First-principles data

When TiOs2Si2 in I4/mmm is calculated with r2SCAN meta-GGA, the volume is 14.0 A^3/atom. When UCoSn in P-62m is calculated with r2SCAN meta-GGA, the volume is 19.6 A^3/atom.